First-principles data

Compound; System; Functional; Remark; log10 of the forward rate constant from the adsorbed state (s⁻¹) at 250 °C
a-SiO2 (4.1 OH/nm²); "reaction Ru(dmbd)(CO)3 → Ru(dmbd)(CO)2* + CO (Ru(dmbd)(CO)3 = tricarbonyl(2,3-dimethylbutadiene)ruthenium) at a full inhibitor layer of trimethoxy(propyl)silane (bound by Si(nPr)(OMe)3 + H* → SiC5H13O2* + CH4O; 2.8 per nm²), 1.45 nm² cell, gas at 10 Pa"; transition-state theory on rev-vdW-DF2//r2SCAN+rVV10; "not checked against measurements; from a constrained structure, not a true saddle; one patch of a glass that a learned potential made; the slab has a lower form; with estimated vibrations"; -38.9